Simulation summary

TaSi2 (P6222), interstitial C, most stable site, C next to 2 Si and 1 Ta / r²SCAN / C LVM energy (lowest of 3 modes, fixed host) 55 meV / ħω_2 of C in the frozen host (ω1 ≤ ω2 ≤ ω3) 95 meV / highest of the three localised-mode energies of carbon (frozen host) 113 meV
Sn-O bond breaking in Sn(OH)₃-OIn(OH)₂(H₂O) by aqueous H₃PO₄, as a cluster model of an oxide of In, Ga, Zn or Sn (IGZO, ITO and the like), 3 further explicit waters, etchant at 1 mol/L, a second alternative to the lowest path found, a path on which the metal first binds the new group / r²SCAN-D4/SMD//B3LYP-D4 (remark: this method missed its lab check; rough, as a constrained structure stands in for a saddle; the metal has fewer neighbors than in many solids, so may react far more easily than its film; the metal may hold too few waters; ωB97M-V's barriers on metals are below measured ones; forms with a further bridge, which can be much lower, were left out) / overall free-energy barrier ΔG‡ (25 °C, largest climb from the reactants or any earlier minimum) 61.6 kJ mol⁻¹
platinum dialuminide (PtAl₂) (Fm3̄m, No. 225), Ni dopant on a Pt site / r²SCAN (remark: not checked against measurements) / solution energy of Ni relative to bulk Ni and bulk Pt 1.64 eV
amorphous In-Ga-Zn oxide (In:Ga:Zn = 2:1:3), Zn atom (bonded to 4 O; 3.98 Å from the defect) at an O vacancy (charge 0; the missing O was bonded to 3 In and 1 Zn; nearest metals Zn at 1.9 Å, In at 1.9 Å, In at 2.1 Å, In at 2.3 Å and Ga at 3.3 Å) / r²SCAN (remark: such values missed their lab check; a learned potential made the glass) / QCC C_Q for Zn-67 20.4 MHz / EFG tensor asymmetry 0.73
Ta-for-Al substitution at the Σ5 (310)[001] symmetric tilt grain boundary in RhAl of CsCl type, one segregated atom for every 0.84 nm² of boundary / r²SCAN (remark: not checked against measurements) / Rice-Wang change in cleavage work per impurity atom (negative when embrittling), impurity left in place on cleavage 0.57 eV / solute-induced change in work of separation, without solute migration to a more stable surface site 0.11 J/m² / energy to transfer the solute from a substitutional site in bulk RhAl to the free-surface site where cleavage leaves it -0.50 eV
Ru(0001), with a quarter layer of O in hcp hollows (2×2), recoil ejection of Ru from the surface, outward normal recoil of Ru (10 Ru-Ru, 1 Ru-O surface bonds, depth 1.14 Å below the top atom), cell area 1.01 nm², 0 K / r²SCAN (remark: this method missed its lab check on differences between elements' cohesive energies) / unrelaxed removal energy of neutral Ru (all atoms fixed) 8.58 eV
O vacancy with added 2 F near the interface of SiO2 on Si0.75Ge0.25(110) strained to Si, 0.3 Å deep in a-SiO₂, measured from interface 1 / HISS (remark: one site in one model; not checked against measurements) / EB (positive = exothermic binding) from 2 atomic F, same charge 0 on both sides of the reaction 9.89 eV / binding energy vs. 2 free F atoms (bound if > 0), Fermi energy at the valence-band maximum of Si₀.₇₅Ge₀.₂₅ 9.89 eV / energy released on binding 2 free F atoms, EF at mid-gap of Si₀.₇₅Ge₀.₂₅ 9.89 eV / dissociation energy into 2 free F atoms, Fermi level at the CBM of Si₀.₇₅Ge₀.₂₅ 9.89 eV
B-ditantalum pentoxide (C2/c, No. 15), Br dopant on an O site, site 4e (2 × Ta, mean bond length 1.91 Å) / r²SCAN / Q_Bader(Br), q = +7 2.00 e
HfO₂(1̄11) (monoclinic, hydroxylated, 2.3 terminal OH nm⁻² + 2.3 bridging OH nm⁻²), surface O atom (bonded to H and Hf, and to S of the adsorbate; accepting an H bond from O; 0.1 Å above the adsorbate-free surface's top heavy atom) beside intact adsorbed SF4, surface concentration Γ = 0.76 nm⁻² / r²SCAN+rVV10 (remark: partly dissociated, with a bond stretched by over 18%; at best metastable, as a reacted form is lower) / bonded O–H distance 0.97 angstrom / bonded O–Hf distance 2.18 angstrom / surface–adsorbate O–S bond length 2.04 angstrom / H···A distance as acceptor A in O–H···A 2.07 angstrom
amorphous In-Ga-Zn oxide (In:Ga:Zn = 1:1:2), Ga atom (with a share of the trapped electrons; neighbours O at 1.87, 1.93 and 2.00 Å; nearest metal In at 2.74 Å; 2.22 Å from the defect) at an O vacancy holding one H (charge -1; as H on metal; the missing O was bonded to 1 In, 1 Ga and 2 Zn; nearest metals In at 2.0 Å, Zn at 2.0 Å, Zn at 2.1 Å, Ga at 2.2 Å and Zn at 3.4 Å) / r²SCAN (remark: a learned potential made the glass; metals trap two of the electrons, and in HSE06 such forms are almost never as stable as charge +1) / defect-induced increase in the s-electron population of the atom's sphere 0.14
solid HfF₄ (C2/c), etch reaction HfF4(s) + 4 NH3(g) → Hf(NH2)4(g) + 4 HF(g) / r²SCAN+rVV10 / overall reaction energy per removed atom 7.77 eV
ligand-exchange pathway from TiH₃F + AlH₃ to TiH₄ + AlH₂F in the gas phase / ωB97X-D3(BJ) / Ti-H bond length in the first product (bond formed by the reaction) 1.69 angstrom / Mayer's bond order for the new titanium-hydrogen bond in the first-listed product 0.97 / Hirshfeld atomic charge of titanium in product 1 0.57 e / r(Al–F) for the bond formed in the second product 1.66 angstrom / Mayer bond order between the newly bonded Al and F atoms in the second product 1.08 / partial atomic charge of aluminum in the second product (Hirshfeld method) 0.61 e
TS for gas-phase activation of N₂H₄ by MoI₄ via oxidative addition to form Mo(NH₂)₂I₄, reaction path with spin multiplicity 3, step 2 of 2 / ωB97X-D3(BJ) / N···N separation for the bond broken by the reaction 1.94 angstrom / Mayer bond order of the N-N bond cleaved in the reaction 0.50 / bond distance d_Mo–N of the shorter bond created by the reaction 2.03 angstrom / MBO of the shorter Mo–N bond formed by the reaction 0.89 / molybdenum–nitrogen distance of the longer bond formed during the reaction 2.18 angstrom / Mayer bond order of the longer Mo-N bond formed in the reaction 0.59
tetragonal PbTiO3 (P4mm), Er on Ti's site / r²SCAN / Q_Bader(Er), q = -1 2.14 e
m-HfO₂(001) between two Ti₃AlC(001) contacts, F on C's site (2.1 Å into the electrode from the electrode's outer plane; nearest its centre are F at 0.0 Å, Ti at 2.1 Å and Ti at 2.1 Å) in a stack / PBEsol on r²SCAN geometries (remark: atoms' shifts narrowly missed their lab check; one small model of the interface; includes a wider rearrangement of the stack; the stack's own moments are left out) / initial-state ΔBE(Al 2p) due to the defect (single atom, highest ΔBE of 3 site types 3.5 Å from defect center) 0.11 eV / initial-state contribution to the defect-induced Al 2p binding-energy shift of an atom 3.6 Å from the defect's center 0.01 eV / initial-state contribution to the defect-induced Al 2p binding-energy shift of an atom 3.7 Å from the defect's center 0.00 eV / initial-state contribution to the defect-induced C 1s binding-energy shift of an atom 4.0 Å from the defect's center 0.04 eV / initial-state contribution to the defect-induced C 1s binding-energy shift of an atom 4.1 Å from the defect's center 0.06 eV
Si(CH₃)₃(OC(CH₃)(CHC(CH₃)(O)))* → Si(CH₃)₂(OC(CH₃)(CHC(CH₃)(O)))* + CH₃* on the Cu(111) surface / harmonic transition-state theory on optB88-vdW//rev-vdW-DF2 (remark: the same calculation in rev-vdW-DF2 missed its lab check on barriers) / log10 of the forward rate constant in s⁻¹ at 200 °C -7.0 / log10 of the forward rate constant in s⁻¹ at 300 °C -3.7 / log10 of the forward rate constant in s⁻¹ at 400 °C -1.3 / log₁₀(k_−1/s⁻¹), reverse step, per site with θ = 1 for each reacting adsorbate, T = 300 °C 2.9 / log10 of the probability of reaction per surface impingement from the gas at 300 °C -11.9
2H-MoS₂ (space group P63/mmc) with Nb replacing 3.12% of the Mo atoms (5.8×10²⁰ cm⁻³), bulk layered structure, periodically repeated neutral impurities, r2SCAN+rVV10 lattice of the pure host, spin-orbit coupling not included / LAK on r²SCAN+rVV10 geometries (remark: not checked against measurements) / hole–dopant coupling strength (RMS matrix element × cell volume, Δk = 0.57 Å⁻¹, 0.48 eV from the VBM) 86 eV Å³
amorphous GaZnO_x (Ga/Zn = 2/1), Ga atom (bonded to 4 O; 3.76 Å from the defect) at interstitial H (charge -1; as H on metal; nearest metals Ga at 1.7 Å, Ga at 1.8 Å, Zn at 2.7 Å, Zn at 3.0 Å and Ga at 3.1 Å) / r²SCAN (remark: not checked against measurements; a learned potential made the glass; usually not the lowest form at this charge; without the cell's charged background, about 0.2 eV higher per unit of positive charge; with the core hole its sign may differ) / initial-state Ga 1s binding energy relative to the average for gallium in the defect-free film 0.12 eV / defect-induced initial-state shift in the Ga 1s binding energy of the same atom -0.19 eV
m-zirconium(IV) oxide, Y dopant on a Zr site, charge +1, spin 1, about C1 symmetry, nucleus: Zr with 7 O at 2.09 to 2.17 Å, 2.17 Å from the atom with the most spin / PBEsol on HSE06 geometries (remark: a lower, rearranged state exists) / N↑ − N↓ in the atom's Voronoi cell -0.024 electrons
loss of one H atom from adsorbed NH₃ to the Mo(321) surface, leaving NH₂* and H*, at a CH₂CHCH₂ precoverage of 2.7 per nm², slab area 1.11 × 10⁻¹⁴ cm² per cell / harmonic transition-state theory on optB88-vdW//rev-vdW-DF2 (remark: the same calculation in rev-vdW-DF2 missed its lab check on clean surfaces' barriers) / log10 of the forward rate constant in s⁻¹ at 200 °C 5.7 / log10 of the forward rate constant in s⁻¹ at 300 °C 6.8 / log10 of the forward rate constant in s⁻¹ at 400 °C 7.6 / log₁₀(k_−1/s⁻¹), reverse step, per site with θ = 1 for each reacting adsorbate, T = 300 °C -3.2
(111) face of bare iridium, ordered monolayer of the phosphonic acid C6H6F9O3P (R-PO(OH)2 → RPO3H* + ½ H2, R = 1H,1H,2H,2H-perfluorohexyl) / optB88-vdW on rev-vdW-DF2 geometries (remark: this kind of calculation missed its lab check) / surface coverage that minimizes the energy per molecule (out of 2.24, 2.62 and 3.14) 3.14 molecules/nm²
gaseous SiH2, name: silylene / binary-encounter-Bethe (BEB) theory on G0W0 levels//ωB97X-D3(BJ) (remark: not checked against measurements) / electron energy E_max at peak ionization cross section 52 eV
AlH(CH₃)₂(ads) on Al₃Ta(110) with Al termination and a precoverage of 17.2 Al/nm², slab area 1.4 × 10⁻¹⁴ cm² per cell / rev-vdW-DF2 / adsorbate net charge from Bader charge analysis -0.23 e / change in surface work function after adsorption 0.04 eV / highest-frequency harmonic mode of the adsorbate 3005 cm⁻¹
NH₃-promoted aqueous-phase hydrolysis of the Ti-O linkage in the Ti(OH)₃-OTi(OH)₃ cluster representing TiO₂, hydrolytic pathway, 1 M etchant, 3 added explicit waters / PBE0-D3(BJ)/SMD//B3LYP-D4 (remark: this method missed its lab check; the change with temperature is unreliable; B3LYP-D4 and ωB97M-V disagree, so the saddle may be misplaced; the metal has fewer neighbors than in many solids, so may react far more easily than its film; the metal may hold too few waters; ωB97M-V's barriers on metals are below measured ones; forms with a further bridge, which can be much lower, were left out) / lg(k/s⁻¹) per bond from Eyring theory at 80 °C and c(etchant) = 1 mol/L 5.3